DFT results

Calculations on Ti2SiGe [Amm2, no. 38] with PBEsol yield an E_f of -0.8 eV per atom.
With SOGGA11, we obtain for ZnHOF [R3m, no. 160] (initial symmetry: Cm (No. 8)) an E_f of -1.4 eV per atom.
Calculations on Mg4VO5 [I4/m, no. 87] with PBEsol (remark: not the ground state) yield an E_f of -2.5 eV per atom.
With optB88-vdW, we obtain for ZnTlAsSe [R3m, no. 160] an average DOS within approximately ±0.2 eV of the Fermi level of 0.044 states/eV per atom.
With r2SCAN, we obtain for Ag2CdGeS2Te2 [Fmm2, no. 42] (remark: doubtful: the gap is so narrow that the bands may be crossed or inverted) a theoretical bandgap energy of 0.0 eV.
With MACE-MPA-0 (machine-learned potential), we obtain for TaVGe [P-62m] a Hill-averaged shear modulus G_H of 92.99 GPa, an aggregate Young's modulus Y (VRH) of 240.7 GPa, an E − E(P4/nmm) of -13.13 meV atom⁻¹, a Hill-averaged Poisson ratio of 0.294, a polycrystalline P-wave velocity of 5.356 km s⁻¹ and a transverse acoustic velocity v_T in polycrystalline form of 2.892 km s⁻¹.
Calculations on HfSnO4 [Cmmm, no. 65] (under 3 GPa) with r2SCAN yield a longest Sn bond length in the first coordination shell of 2.071 Å and a volumetric change of -1.328 %.
With r2SCAN, we obtain for K2NaP [F-43m, no. 216] a hole effective mass (harmonic mean over directions) of 0.601 m₀.
Calculations on Pb3MgS4 [Amm2, no. 38] with GW (G₀W₀@PBE) yield a theoretical bandgap energy of 1.2 eV.
With MACE-MPA-0 (machine-learned potential), we obtain for GaAl4As5 [I-4, no. 82] a Debye temperature Θ_D from the average sound velocity of 347.5 K.
Calculations on Sr2MnO3 [Immm, no. 71] (-0.5% [010] uniaxial strain) with LDA yield a magnetic moment of 0.6 μB per atom.
Calculations on Sn2SSe [Pmn21] with rVV10 yield a volume of 27 Å^3/atom.